{"compound": "reaction cyclo[CH2CHCHCHCHCH]* → C6H6* + H* on Mo/Si-terminated tetragonal MoSi2(110)", "method": "harmonic transition-state theory on rev-vdW-DF2", "remark": "this method missed its lab check on barriers", "log10 of the forward rate constant in s⁻¹ (200 °C)": 7.0, "log10 of the forward rate constant in s⁻¹ (300 °C)": 8.4, "log10 of the forward rate constant in s⁻¹ (400 °C)": 9.5, "log10 of the backward rate constant in s⁻¹ (300 °C, per site at unit coverages)": 5.9}
{"compound": "CoCl2* → CoCl* + Cl* over Si-terminated CoSi2(111) in the presence of 5.4 CH3 per nm²", "system": "A = 1.12 nm²", "method": "harmonic transition-state theory on RPBE//rev-vdW-DF2", "remark": "the surface itself rearranges; the layer rearranges into a lower form than its reference; the saddle has no imaginary mode on a rigid slab", "log10 of the forward rate constant in s⁻¹ (200 °C)": 5.8, "log10 of the forward rate constant in s⁻¹ (300 °C)": 7.0, "log10 of the forward rate constant in s⁻¹ (400 °C)": 7.8, "log10 of the backward rate constant in s⁻¹ (300 °C, per site at unit coverages)": 3.3}
{"compound": "dissociation of adsorbed CH3OH into CH2OH* and H* on Ir(211) bearing 1.6 hexafluoroacetylacetonate per nm²", "system": "1.82 nm² cell, hfac: hexafluoroacetylacetonate", "method": "harmonic transition-state theory on optB88-vdW//rev-vdW-DF2", "remark": "the same calculation in rev-vdW-DF2 missed its lab check on clean surfaces' barriers", "log10 of the forward rate constant in s⁻¹ (200 °C)": 6.4, "log10 of the forward rate constant in s⁻¹ (300 °C)": 7.5, "log10 of the forward rate constant in s⁻¹ (400 °C)": 8.3, "log10 of the backward rate constant in s⁻¹ (300 °C, per site at unit coverages)": 3.3}
{"compound": "H atom transfer from adsorbed CH3CCH2 to the Al-terminated NiAl(100) surface, leaving CH2CCH2*", "method": "harmonic transition-state theory on rev-vdW-DF2", "remark": "this method missed its lab check on barriers", "log10 of the forward rate constant in s⁻¹ (200 °C)": 3.7, "log10 of the forward rate constant in s⁻¹ (300 °C)": 5.3, "log10 of the forward rate constant in s⁻¹ (400 °C)": 6.4, "log10 of the backward rate constant in s⁻¹ (300 °C, per site at unit coverages)": 1.1}
{"compound": "reaction Si3H8* + Br* → SiH3SiH2SiH2* + HBr* on Si/Ti-terminated C54-TiSi2(131) (axes a < b < c)", "method": "harmonic transition-state theory on optB88-vdW//rev-vdW-DF2", "remark": "the same calculation in rev-vdW-DF2 missed its lab check on barriers; the saddle has no imaginary mode on a rigid slab; close to its periodic image, so may depend on the cell's size", "log10 of the forward rate constant in s⁻¹ (200 °C, per site at unit coverages)": -9.7, "log10 of the forward rate constant in s⁻¹ (300 °C, per site at unit coverages)": -5.7, "log10 of the forward rate constant in s⁻¹ (400 °C, per site at unit coverages)": -2.9}
{"compound": "CH3C(CH)CH* dissociating to CH3C(C)CH* + H* on Al/Cu-terminated θ-CuAl2(101)", "method": "harmonic transition-state theory on rev-vdW-DF2", "remark": "this method missed its lab check on barriers; the surface itself rearranges", "log10 of the forward rate constant in s⁻¹ (200 °C)": 1.6, "log10 of the forward rate constant in s⁻¹ (300 °C)": 3.6, "log10 of the forward rate constant in s⁻¹ (400 °C)": 5.0}
{"compound": "the reaction AlH2(acac)* → AlH2* + acac* on Co(0001)", "system": "acac: acetylacetonate", "method": "harmonic transition-state theory on rev-vdW-DF2", "remark": "this method missed its lab check on barriers; the path may rise further; only an estimate, as no saddle converged; a reactant or product has no intact minimum", "log10 of the forward rate constant in s⁻¹ (200 °C)": 5.8, "log10 of the forward rate constant in s⁻¹ (300 °C)": 6.8, "log10 of the forward rate constant in s⁻¹ (400 °C)": 7.6, "log10 of the reaction probability per collision from the gas (300 °C)": 0.0}
{"compound": "the reaction SiH2Cl2* → SiH2Cl* + Cl* on Ni-terminated δ-Ni2Si(100) (axes b < a < c) precovered with 2.9 CH2CHCH2 per nm²", "system": "1.05 nm² cell", "method": "harmonic transition-state theory on r2SCAN+rVV10//rev-vdW-DF2", "remark": "the same calculation in rev-vdW-DF2 missed its lab check on clean surfaces' barriers; the layer rearranges into a higher form than its reference, and a lower one may exist", "log10 of the forward rate constant in s⁻¹ (200 °C)": 1.7, "log10 of the forward rate constant in s⁻¹ (300 °C)": 3.6, "log10 of the forward rate constant in s⁻¹ (400 °C)": 5.0, "log10 of the backward rate constant in s⁻¹ (300 °C, per site at unit coverages)": 2.0, "log10 of the reaction probability per collision from the gas (300 °C, if the layer doesn't block it)": -0.2}
{"compound": "the reaction Al(CH3CH(CH2)CH3)2(EtCp)* → Al(CH3CH(CH2)CH3)2* + (EtCp)* on Al/Ru-terminated RuAl(110)", "method": "harmonic transition-state theory on optB88-vdW//rev-vdW-DF2", "remark": "the same calculation in rev-vdW-DF2 missed its lab check on barriers; an adsorbate's ring lies on the surface, and has nearly left its metal", "log10 of the forward rate constant in s⁻¹ (200 °C)": 10.9, "log10 of the forward rate constant in s⁻¹ (300 °C)": 11.5, "log10 of the forward rate constant in s⁻¹ (400 °C)": 11.8}
{"compound": "dissociation of adsorbed SiH3CH3 into adsorbed SiH2CH3 and H on Ni/Si-terminated NiSi(111) with 6.9 preadsorbed Cl atoms per nm²", "system": "A = 1.16 nm²", "method": "harmonic transition-state theory on r2SCAN+rVV10//rev-vdW-DF2", "remark": "the same calculation in rev-vdW-DF2 missed its lab check on clean surfaces' barriers; the saddle has no imaginary mode on a rigid slab; the surface itself rearranges", "log10 of the forward rate constant in s⁻¹ (200 °C)": 11.6, "log10 of the forward rate constant in s⁻¹ (300 °C)": 11.6, "log10 of the forward rate constant in s⁻¹ (400 °C)": 11.7}
{"compound": "the reaction H2* → 2 H* on Ru/Si-terminated CsCl-type RuSi(110) precovered with 14.4 H per nm²", "system": "0.97 nm² cell", "method": "harmonic transition-state theory on r2SCAN+rVV10//rev-vdW-DF2", "remark": "the same calculation in rev-vdW-DF2 missed its lab check on clean surfaces' barriers; getting through the layer probably has a higher barrier", "log10 of the forward rate constant in s⁻¹ (200 °C)": 12.0, "log10 of the forward rate constant in s⁻¹ (300 °C)": 11.6, "log10 of the forward rate constant in s⁻¹ (400 °C)": 11.3, "log10 of the backward rate constant in s⁻¹ (300 °C, per site at unit coverages)": 12.1, "log10 of the reaction probability per collision from the gas (300 °C, if the layer doesn't block it)": -0.4}
{"compound": "cleavage of cyclo[C(CH3)(SiH3)CHCHCHCH]* to cyclo[C(CH3)(SiH2)CHCHCHCH]* + H* on HfSi(210), Si termination, with axis lengths b < c < a", "method": "harmonic transition-state theory on RPBE//rev-vdW-DF2", "log10 of the forward rate constant in s⁻¹ (200 °C)": 8.4, "log10 of the forward rate constant in s⁻¹ (300 °C)": 9.1, "log10 of the forward rate constant in s⁻¹ (400 °C)": 9.6, "log10 of the backward rate constant in s⁻¹ (300 °C, per site at unit coverages)": 12.6, "log10 of the reaction probability per collision from the gas (300 °C)": -4.8}
{"compound": "the reaction Rh(acac)(CO)2* → Rh(CO)2* + acac* on Rh(111) precovered with 5.1 C2H5 per nm²", "system": "1.57 nm² cell, acac: acetylacetonate", "method": "harmonic transition-state theory on RPBE//rev-vdW-DF2", "remark": "the barrier may be too high, as the path starts above the reactants' lowest state; a lower path may have been missed; may be too fast, as any rise to the separated fragments isn't counted; the reactant is unbound in this method, so this means little", "log10 of the forward rate constant in s⁻¹ (200 °C)": -22.2, "log10 of the forward rate constant in s⁻¹ (300 °C)": -16.2, "log10 of the forward rate constant in s⁻¹ (400 °C)": -12.0}
{"compound": "the reaction Al(CH3)2* + ZrI4* → Al(CH3)2I* + ZrI3* on Al-terminated D023-ZrAl3(110)", "method": "harmonic transition-state theory on r2SCAN+rVV10//rev-vdW-DF2", "remark": "the same calculation in rev-vdW-DF2 missed its lab check on barriers; close to its periodic image, so may depend on the cell's size; only an estimate, as no saddle converged", "log10 of the forward rate constant in s⁻¹ (200 °C, per site at unit coverages)": 5.4, "log10 of the forward rate constant in s⁻¹ (300 °C, per site at unit coverages)": 6.6, "log10 of the forward rate constant in s⁻¹ (400 °C, per site at unit coverages)": 7.3, "log10 of the backward rate constant in s⁻¹ (300 °C, per site at unit coverages)": 9.5}
{"compound": "RuOF4* → RuF4* + O* on Ru(0001) precovered with 11.8 H/nm²", "system": "A = 1.02 nm²", "method": "harmonic transition-state theory on RPBE//rev-vdW-DF2", "remark": "may be too fast, as any rise to the separated fragments isn't counted", "log10 of the forward rate constant in s⁻¹ (200 °C)": 11.1, "log10 of the forward rate constant in s⁻¹ (300 °C)": 11.5, "log10 of the forward rate constant in s⁻¹ (400 °C)": 11.8, "log10 of the reaction probability per collision from the gas (300 °C, if the layer doesn't block it)": 0.0}
{"compound": "dissociation of adsorbed SiBr2Cl2 into adsorbed SiBr2Cl and adsorbed Cl on the Si-terminated (021) surface of ZrSi2 (c < a < b setting)", "method": "harmonic transition-state theory on rev-vdW-DF2", "remark": "this method missed its lab check on barriers; DFT didn't follow the whole path", "log10 of the forward rate constant in s⁻¹ (200 °C)": 10.6, "log10 of the forward rate constant in s⁻¹ (300 °C)": 10.9, "log10 of the forward rate constant in s⁻¹ (400 °C)": 11.1, "log10 of the backward rate constant in s⁻¹ (300 °C, per site at unit coverages)": -4.1, "log10 of the reaction probability per collision from the gas (300 °C)": -2.5}
{"compound": "reaction Mo(cyclo[C(CH2)CHCHCHCHCH])(PhMe)* → Mo(PhMe)* + cyclo[C(CH2)CHCHCHCHCH]* on Mo(110)", "method": "harmonic transition-state theory on RPBE//rev-vdW-DF2", "remark": "an adsorbate's ring lies on the surface, and has nearly left its metal", "log10 of the forward rate constant in s⁻¹ (200 °C)": 7.8, "log10 of the forward rate constant in s⁻¹ (300 °C)": 8.8, "log10 of the forward rate constant in s⁻¹ (400 °C)": 9.5, "log10 of the backward rate constant in s⁻¹ (300 °C, per site at unit coverages)": 2.1}
{"compound": "reaction Al(C2H5)(Cp)* → Al(C2H5)* + (Cp)* on Al/Ir-terminated IrAl(110)", "method": "harmonic transition-state theory on rev-vdW-DF2", "remark": "this method missed its lab check on barriers; an adsorbate's ring lies on the surface, and has nearly left its metal; the barrier may be too low, as DFT didn't follow the whole path", "log10 of the forward rate constant in s⁻¹ (200 °C)": 0.2, "log10 of the forward rate constant in s⁻¹ (300 °C)": 2.5, "log10 of the forward rate constant in s⁻¹ (400 °C)": 4.1}
{"compound": "the reaction TaI5* → TaI4* + I* on Al-terminated Al3Ta(110) precovered with 5.0 C2H5 per nm²", "system": "1.4 nm² cell", "method": "harmonic transition-state theory on r2SCAN+rVV10//rev-vdW-DF2", "remark": "the same calculation in rev-vdW-DF2 missed its lab check on clean surfaces' barriers; the layer rearranges into a higher form than its reference, and a lower one may exist; may be too fast, as any rise to the separated fragments isn't counted", "log10 of the forward rate constant in s⁻¹ (200 °C)": 9.7, "log10 of the forward rate constant in s⁻¹ (300 °C)": 10.2, "log10 of the forward rate constant in s⁻¹ (400 °C)": 10.6}
{"compound": "reaction Ni(CH2CHCH2)(Cp)* → Ni(Cp)* + CH2CHCH2* on Al-terminated Ni2Al3(10-11)", "method": "harmonic transition-state theory on optB88-vdW//rev-vdW-DF2", "remark": "the same calculation in rev-vdW-DF2 missed its lab check on barriers", "log10 of the forward rate constant in s⁻¹ (200 °C)": 9.6, "log10 of the forward rate constant in s⁻¹ (300 °C)": 10.2, "log10 of the forward rate constant in s⁻¹ (400 °C)": 10.6, "log10 of the backward rate constant in s⁻¹ (300 °C, per site at unit coverages)": -20.3, "log10 of the reaction probability per collision from the gas (300 °C)": 0.0}
{"compound": "CH3N(CH2)NH(ads) → CH3N(CH)NH(ads) + H(ads) on the Pt(111) surface", "method": "harmonic transition-state theory on r2SCAN+rVV10//rev-vdW-DF2", "remark": "the same calculation in rev-vdW-DF2 missed its lab check on barriers", "log10 of the forward rate constant in s⁻¹ (200 °C)": 7.5, "log10 of the forward rate constant in s⁻¹ (300 °C)": 8.8, "log10 of the forward rate constant in s⁻¹ (400 °C)": 9.7, "log10 of the backward rate constant in s⁻¹ (300 °C, per site at unit coverages)": 6.3}
{"compound": "decomposition of SiI2CH3* to SiICH3* and I* on the Sc/Si-terminated (010) surface of ScSi indexed with c < a < b", "method": "harmonic transition-state theory on rev-vdW-DF2", "remark": "this method missed its lab check on barriers; further bonds break past the saddle", "log10 of the forward rate constant in s⁻¹ (200 °C)": 4.8, "log10 of the forward rate constant in s⁻¹ (300 °C)": 6.4, "log10 of the forward rate constant in s⁻¹ (400 °C)": 7.5}